compound & symmetry & method & result \\
\hline
I & Immm & r²SCAN+rVV10 & visible light transmission (VLT) through a 10 nm film 84 %; width of the hyperbolic frequency range 4.84 eV; mean imaginary dielectric constant ε₂ due to interband transitions at wavelengths of 800 to 2500 nm 0.86 \\
CsLiCuBr4 & P-1 & r²SCAN+rVV10 shifted to the HSE06 gap & calculated absorption edge offset above E$_{g}$ 0.11 eV; optical absorption edge at 10 μm⁻¹ (direct transitions only) 2.26 eV; linear absorption coefficient (direct transitions, 589 nm) 0.00 per μm; ideal solar cell efficiency for a 0.5 μm thick absorber with direct absorption only 18.5 % \\
MgZn$_{2}$Zr$_{2}$ & #65 & r²SCAN & ε$_{2}$^inter(3 eV) 10; ε$_{2}$^inter(5 eV) 8.8 \\
Ge$_{4}$Ni$_{3}$Pd & #6 & r²SCAN & G-modulus 64.5 GPa; Young's modulus 169 GPa; Poisson's ratio σ 0.31; ρ 8.48 g/cc; incompressibility K 145 GPa; universal anisotropy index A^U 1.3 \\
Ba$_{2}$Ga$_{6}$PtRu & #166 & r²SCAN & mean Bader basin volume V$_{Bader}$ of Ba 27.6 Å^3; mean Bader basin volume V$_{Bader}$ of Ru 22.2 Å^3; mean Bader basin volume V$_{Bader}$ of Pt 27.6 Å^3; mean Bader basin volume V$_{Bader}$ of Ga 19.7 Å^3 \\
Cu$_{4}$FePt$_{7}$ & #12 & r²SCAN & worst-axis ρ$_{0λ}$ 20.8 ×10⁻¹⁶ Ω m²; transport spin polarization 37 % \\
Ba2InTcO6 & Fm-3m & r²SCAN & magnetic moment 0.20 Bohr magnetons per atom \\
Ba5SrSb4 & C2/m & r²SCAN+rVV10 & ω$_{p}$ 0.31 eV; RMS Fermi velocity 2.06 ×10⁵ m/s; minimum plasma frequency 0.21 eV; largest principal value of ω$_{p}$ 0.42 eV; ρ$_{0λ}$ along the best axis 682 ×10⁻¹⁶ Ω m² \\
strontium tetrafluoroborate & #12 & HSE & calculated E$_{g}$ 10.70 eV \\
SrGaWO5 & C2/c & r²SCAN+U & magnitude of m$_{s}$(W) with SOC 0.44 μ_B \\
Hf5Fe4Pt & P4/mmm & r²SCAN & mean atomic volume 16.1 Å³/atom \\
Ga$_{2}$ZnZr$_{6}$ & #189 & r²SCAN & n(Zr 4d) per atom summed over filled states 3.1; Zr 4d-band center vs. E$_{F}$ (occupied states) -1.21 eV; n(Zn 3d) per atom summed over filled states 9.9; Zn 3d-band center vs. E$_{F}$ (occupied states) -7.13 eV; n(Ga 4s) per atom summed over filled states 1.2; Ga 4s-band center vs. E$_{F}$ (occupied states) -6.32 eV \\
Li$_{2}$O$_{6}$PaU & #148 & r²SCAN shifted to the HSE06 gap & RI at 589 nm (polarization ⊥ c) 2.00; real part of the refractive index for E ∥ c at 589 nm 2.03 \\
Co$_{3}$Ge$_{5}$Y$_{2}$ & #72 & r²SCAN & mean atomic volume 16.1 Å³/atom \\
ordered Mg$_{0.5}$Cd$_{0.5}$Se$_{0.5}$S$_{0.5}$ & #156 & r²SCAN+rVV10 & ΔE(VB1–VB2) 0.00 eV \\
C$_{3}$Ga$_{3}$Sc$_{2}$V$_{4}$ & #15 & r²SCAN & μ$_{0M}$ 0.068 T; spin polarisation at the Fermi level 21 % \\